DFT results

With DFT-PBEsol, we obtain for polar o-HfO2 co-doped on the cation sublattice with Si (3.12%) and Sn (3.12%) (zero stress, single Hf30SiSnO64 SQS cell, homogeneous polarization switching with polar and spacer layers interchanged) (remark: not checked against measurements; another path to the same state is lower) a ferroelectric switching barrier of 53.1 meV per formula unit. Calculations on ZrO2 in the polar orthorhombic (Pca2₁) phase with anion-site N (3.12%) and compensating vacancies on 1.56% of the O sites ((001)-oriented film under +2% in-plane biaxial strain, Zr32O61N2 cell, homogeneous switching through the tetragonal structure) with DFT (LDA) (remark: not checked against measurements; the tetragonal structure is distorted) yield a ferroelectric switching barrier of 33.6 meV per formula unit, a total energy change on polarization reversal with the dopant configuration frozen of 10.4 meV per formula unit and a switched charge density along c divided by two (P_s) of 46.1 μC/cm2. Calculations on polar orthorhombic (Pca21) ZrO2 with Ta on 6.25% of the cation sites and N on 3.12% of the anion sites (no applied stress, one quasirandom Zr30Ta2O62N2 supercell, single-domain homogeneous reversal by way of the T phase (P4_2/nmc)) with HSE06 on r2SCAN+rVV10 geometries (remark: not checked against measurements) yield a ferroelectric switching barrier of 42.2 meV per formula unit. With DFT-PBEsol, we obtain for Nd-substituted polar orthorhombic HfO2 with Nd on 6.25% of cation sites and 1.56% of the O sites vacant to compensate it ((111) epitaxial film, -2% biaxial strain, alloy modeled by one Hf30Nd2O63 SQS, polarization reversal of 32 formula units along the lowest path found without constraints) (remark: not checked against measurements) a ferroelectric switching barrier of 29.9 meV per formula unit. With HSE06 on r2SCAN+rVV10 geometries, we obtain for wurtzite Al0.67Sc0.33N doped with 16.7% Y on the cation sites ((0001) film, -3% biaxial strain, Al24Sc16Y8N48 SQS cell, homogeneous polarization switching via the h-BN-like structure) (remark: not checked against measurements) a ferroelectric switching barrier of 335.4 meV per formula unit. Calculations on wz-Al0.75Sc0.25N alloyed with P at an anion fraction of 4.17% (σ = 0, Al36Sc12P2N46 SQS (one configuration), homogeneous P reversal, wurtzite → h-BN-like → inverted wurtzite) with DFT (LDA) (remark: not checked against measurements) yield a ferroelectric switching barrier of 144.1 meV per formula unit, a total energy change on polarization reversal with the dopant configuration frozen of 33.6 meV per formula unit and a switched charge density along c divided by two (P_s) of 112.0 μC/cm2. Calculations on Cr-substituted polar orthorhombic Hf0.5Zr0.5O2 with Cr on 12.5% of cation sites and 3.12% of the O sites vacant to compensate it (zero stress, single Hf14Zr14Cr4O62 SQS cell, homogeneous polarization switching with polar and spacer layers interchanged) with r2SCAN+rVV10 (remark: not checked against measurements) yield a ferroelectric switching barrier of 26.5 meV per formula unit, a total energy change on polarization reversal with the dopant configuration frozen of 3.3 meV per formula unit and a switched charge density along c divided by two (P_s) of 38.3 μC/cm2. Calculations on polar orthorhombic (Pca21) Hf0.5Zr0.5O2 with Al on 6.25% of the cation sites and Ta on 6.25% of the cation sites ((001) film at 0% biaxial strain, one quasi-random Hf14Zr14Al2Ta2O64 cell, lowest unconstrained path found for polarization reversal in 32 formula units) with HSE06 on r2SCAN+rVV10 geometries (remark: not checked against measurements) yield a ferroelectric switching barrier of 25.6 meV per formula unit. Calculations on polar orthorhombic (Pca21) HfO2 with Gd on 6.25% of the cation sites and compensating vacancies on 1.56% of the O sites ((001) film at -1% biaxial strain, one quasi-random Hf30Gd2O63 cell, uniform polarization reversal through the tetragonal structure) with DFT (LDA) (remark: not checked against measurements; the tetragonal structure is distorted) yield a ferroelectric switching barrier of 64.9 meV per formula unit, a total energy change on polarization reversal with the dopant configuration frozen of 22.9 meV per formula unit and a switched charge density along c divided by two (P_s) of 53.7 μC/cm2. Calculations on (Na, Al)-codoped w-ZnO with Na on 8.33% and Al on 8.33% of cation sites (stress-free, single Zn40Na4Al4O48 special quasirandom structure, lowest-barrier path found without constraints for polarization reversal in 48 formula units) with DFT (r2SCAN) (remark: not checked against measurements) yield a ferroelectric switching barrier of 48.5 meV per formula unit. Calculations on wurtzite Al0.67Sc0.33N with P on 2.08% of the anion sites (stress-free, one quasi-random Al32Sc16PN47 cell, uniform polarization reversal through the layered hexagonal structure) with DFT (r2SCAN) (remark: not checked against measurements) yield a ferroelectric switching barrier of 126.2 meV per formula unit, a total energy change on polarization reversal with the dopant configuration frozen of 12.1 meV per formula unit and a switched charge density along c divided by two (P_s) of 107.7 μC/cm2. With DFT-PBEsol, we obtain for (Mg, Ge)-codoped w-GaN with Mg on 4.17% and Ge on 4.17% of cation sites (σ = 0, Ga44Mg2Ge2N48 SQS (one configuration), homogeneous P reversal, wurtzite → h-BN-like → inverted wurtzite) (remark: not checked against measurements) a ferroelectric switching barrier of 446.3 meV per formula unit, a total energy change on polarization reversal with the dopant configuration frozen of 0.5 meV per formula unit and a switched charge density along c divided by two (P_s) of 133.3 μC/cm2. With r2SCAN+rVV10, we obtain for (Zn, Zr)-codoped w-AlN with Zn on 8.33% and Zr on 8.33% of cation sites ((0001) epitaxial film, -2% biaxial strain, alloy modeled by one Al40Zn4Zr4N48 SQS, polarization reversal of 48 formula units along the lowest path found without constraints) (remark: not checked against measurements) a ferroelectric switching barrier of 93.1 meV per formula unit. Calculations on wurtzite BeO with Zn on 50% of the cation sites (stress-free, one quasi-random Be24Zn24O48 cell, lowest unconstrained path found for polarization reversal in 48 formula units) with DFT (r2SCAN) (remark: not checked against measurements) yield a ferroelectric switching barrier of 52.4 meV per formula unit. Calculations on wurtzite Al0.67Sc0.33N with As on 4.17% of the anion sites (stress-free, one quasi-random Al32Sc16N46As2 cell, uniform polarization reversal through the layered hexagonal structure) with DFT-PBEsol (remark: not checked against measurements) yield a ferroelectric switching barrier of 117.4 meV per formula unit, a total energy change on polarization reversal with the dopant configuration frozen of 3.3 meV per formula unit and a switched charge density along c divided by two (P_s) of 109.2 μC/cm2. Calculations on polar orthorhombic (Pca21) Hf0.5Zr0.5O2 with Al on 6.25% of the cation sites and H on 3.12% of the anion sites (zero stress, single Hf15Zr15Al2O62H2 SQS, homogeneous polarization switching via Pbcm, O ions crossing the cation planes) with DFT-PBEsol (remark: not checked against measurements) yield a ferroelectric switching barrier of 155.5 meV per formula unit, a total energy change on polarization reversal with the dopant configuration frozen of 30.9 meV per formula unit and a switched charge density along c divided by two (P_s) of 72.8 μC/cm2. With HSE06 on r2SCAN+rVV10 geometries, we obtain for Y-substituted polar orthorhombic HfO2 with Y on 6.25% of cation sites and 1.56% of the O sites vacant to compensate it (film orientation (001), biaxial strain -1%, one Hf30Y2O63 SQS, switching path: uniform, via tetragonal) (remark: not checked against measurements) a ferroelectric switching barrier of 63.8 meV per formula unit. With DFT-PBEsol, we obtain for ferroelectric orthorhombic (Pca2_1) Hf0.5Zr0.5O2 with 3.12% uncompensated oxygen vacancies (per O site) ((111)-oriented film at +2% epitaxial strain, biaxial, one Hf16Zr16O62 special quasirandom structure, uniform switching in which polar layers become spacers and vice versa) (remark: not checked against measurements; another path to the same state is lower) a ferroelectric switching barrier of 89.9 meV per formula unit. With r2SCAN+rVV10, we obtain for Eu-substituted polar orthorhombic ZrO2 with Eu on 6.25% of cation sites and 1.56% of the O sites vacant to compensate it (zero stress, single Zr30Eu2O63 SQS, homogeneous polarization switching via Pbcm, O ions crossing the cation planes) (remark: not checked against measurements) a ferroelectric switching barrier of 144.1 meV per formula unit, a total energy change on polarization reversal with the dopant configuration frozen of 17.9 meV per formula unit and a switched charge density along c divided by two (P_s) of 67.9 μC/cm2. With r2SCAN+rVV10, we obtain for (B, La)-codoped w-AlN with B on 12.5% and La on 12.5% of cation sites (stress-free, single Al36B6La6N48 special quasirandom structure, lowest-barrier path found without constraints for polarization reversal in 48 formula units) (remark: not checked against measurements) a ferroelectric switching barrier of 32.8 meV per formula unit. Calculations on Sr-substituted polar orthorhombic HfO2 with Sr on 6.25% of cation sites and 3.12% of the O sites vacant to compensate it (film orientation (111), biaxial strain +2%, one Hf30Sr2O62 SQS, switching path: uniform, via Pbcm, oxygen through the cation planes) with DFT (LDA) (remark: not checked against measurements; the polar phase is strongly distorted) yield a ferroelectric switching barrier of 153.5 meV per formula unit, a total energy change on polarization reversal with the dopant configuration frozen of 5.6 meV per formula unit and a switched charge density along c divided by two (P_s) of 71.7 μC/cm2. Calculations on AlN (wurtzite, overall cation-site occupancy: Mg 25%, Zr 25%, dopants only in every other basal plane) (lowest unconstrained ferroelectric switching pathway identified for 48 f.u., Al24Mg12Zr12N48 supercell, zero external stress) with DFT-PBEsol (remark: not checked against measurements) yield a ferroelectric switching barrier of 27.8 meV per formula unit. With r2SCAN+rVV10, we obtain for polar o-HfO2 co-doped on the cation sublattice with Al (6.25%) and Ta (6.25%) (film orientation (001), biaxial strain 0%, one Hf28Al2Ta2O64 SQS, switching path: uniform, via tetragonal) (remark: not checked against measurements; the tetragonal structure is distorted) a ferroelectric switching barrier of 56.0 meV per formula unit, a total energy change on polarization reversal with the dopant configuration frozen of 2.3 meV per formula unit and a switched charge density along c divided by two (P_s) of 49.1 μC/cm2. Calculations on (Mg, Sn)-codoped w-GaN with Mg on 4.17% and Sn on 4.17% of cation sites (stress-free, single Ga44Mg2Sn2N48 special quasirandom structure, lowest-barrier path found without constraints for polarization reversal in 48 formula units) with DFT (r2SCAN) (remark: not checked against measurements) yield a ferroelectric switching barrier of 107.6 meV per formula unit. Calculations on wurtzite GaN with Ca on 8.33% of the cation sites and Zr on 8.33% of the cation sites ((0001) film at 0% biaxial strain, one quasi-random Ga40Ca4Zr4N48 cell, uniform polarization reversal through the layered hexagonal structure) with DFT (LDA) (remark: not checked against measurements) yield a ferroelectric switching barrier of 427.2 meV per formula unit, a total energy change on polarization reversal with the dopant configuration frozen of 13.0 meV per formula unit and a switched charge density along c divided by two (P_s) of 125.2 μC/cm2. With DFT (r2SCAN), we obtain for polar o-ZrO2 co-doped on the cation sublattice with Sr (3.12%) and W (3.12%) (zero stress, single Zr30SrWO64 SQS, homogeneous polarization switching via Pbcm, O ions crossing the cation planes) (remark: not checked against measurements) a ferroelectric switching barrier of 138.5 meV per formula unit, a total energy change on polarization reversal with the dopant configuration frozen of 0.9 meV per formula unit and a switched charge density along c divided by two (P_s) of 69.5 μC/cm2. With DFT (LDA), we obtain for polar orthorhombic (Pca21) Hf0.5Zr0.5O2 with La on 3.12% of the cation sites and F on 1.56% of the anion sites (zero stress, single Zr16Hf15LaO63F SQS, homogeneous polarization switching via Pbcm, O ions crossing the cation planes) (remark: not checked against measurements) a ferroelectric switching barrier of 143.1 meV per formula unit, a total energy change on polarization reversal with the dopant configuration frozen of 0.5 meV per formula unit and a switched charge density along c divided by two (P_s) of 66.1 μC/cm2. Calculations on polar orthorhombic (Pca21) Hf0.5Zr0.5O2 with N on 3.12% of the anion sites and compensating vacancies on 1.56% of the O sites ((001) film at -2% biaxial strain, one quasi-random Hf16Zr16O61N2 cell, uniform polarization reversal with the polar and spacer layers swapping roles) with r2SCAN+rVV10 (remark: not checked against measurements) yield a ferroelectric switching barrier of 70.7 meV per formula unit, a total energy change on polarization reversal with the dopant configuration frozen of 39.7 meV per formula unit and a switched charge density along c divided by two (P_s) of 57.5 μC/cm2. With DFT (LDA), we obtain for wurtzite BeO doped with 8.33% Mg on the cation sites (stress-free, single Be44Mg4O48 special quasirandom structure, lowest-barrier path found without constraints for polarization reversal in 48 formula units) (remark: not checked against measurements) a ferroelectric switching barrier of 50.0 meV per formula unit. With DFT (r2SCAN), we obtain for S-substituted polar orthorhombic HfO2 (Pca2_1) with S on 1.56% of the anion sites (σ = 0, Hf32O63S cell, uniform +P → tetragonal → −P switching) (remark: not checked against measurements; the tetragonal structure is no minimum here, so the path may pass by others) a ferroelectric switching barrier of 97.6 meV per formula unit, a total energy change on polarization reversal with the dopant configuration frozen of 0.1 meV per formula unit and a switched charge density along c divided by two (P_s) of 53.8 μC/cm2. With DFT (r2SCAN), we obtain for polar o-HfO2 co-doped on the cation sublattice with Si (3.12%) and Ti (3.12%) (stress-free, single Hf30SiTiO64 special quasirandom structure, lowest-barrier path found without constraints for polarization reversal in 32 formula units) (remark: not checked against measurements) a ferroelectric switching barrier of 30.1 meV per formula unit. Calculations on polar orthorhombic (Pca21) Hf0.5Zr0.5O2 with Ce on 12.5% of the cation sites ((111) film at -2% biaxial strain, one quasi-random Hf14Zr14Ce4O64 cell, uniform polarization reversal through the tetragonal structure) with DFT (LDA) (remark: not checked against measurements) yield a ferroelectric switching barrier of 33.7 meV per formula unit, a total energy change on polarization reversal with the dopant configuration frozen of 13.4 meV per formula unit and a switched charge density along c divided by two (P_s) of 53.0 μC/cm2.